DFT results

- orthorhombic ordered Cs₂AuSb₀.₅P₀.₅ in Amm2: PET-OMat-S (machine-learned potential) E_f -0.51 eV/atom
- monoclinic Ca₂CdIBr₅ in Cm, +2.4% uniaxial strain along [010]: rVV10 atomic volume 32.9 Å³/atom
- tetragonal NbRe₃ intermetallic in P4₂/mmc: GGA-PBEsol calculated bandgap energy 0.00 eV
- tetragonal ordered CaSe₀.₈Te₀.₂ in I4/m: PET-OMAD-S+D3(BJ) (machine-learned potential) min. optical phonon freq. at Γ (imag. as negative) 70.10 1/cm
- rhombohedral GaAl₂BP₄ in R3m: PET-OMat-S (machine-learned potential) E_f -0.33 eV/atom
- trigonal silver indium scandium oxide Ag₂InScO₄ in P3̄m1: MACE-MPA-0+D3(BJ) (machine-learned potential) atomic volume 14.5 Å³/atom
- BaCaSiBi in Pmmm: HSE06 atomic volume 31.0 Å³/atom
- rhombohedral lanthanum nickel silicide LaNiSi₂ in R3m, on the lattice of SrNiSi2: HSE06 density of states N(E) averaged over approximately EF ± 0.2 eV 0.416 states/eV per atom, mean carrier speed at the Fermi energy 4.699 10⁵ m/s